Calculated properties

r2SCAN predicts that Be2H7LiNa2 (P-421m, tetragonal) has a gap slope with pressure of 9.3 meV/GPa, a computed gap slope with log volume of -0.26 eV, a computed least direct gap slope with log volume of -1.68 eV and a hydrostatic bulk modulus of 27.7 GPa.
r2SCAN predicts that Ag5O10P2 (P-1, triclinic) has a gap slope with pressure of 13.9 meV/GPa, a computed gap slope with log volume of -0.58 eV, a computed least direct gap slope with log volume of -0.38 eV, a log moment slope with log volume of -0.31 and a hydrostatic bulk modulus of 41.8 GPa.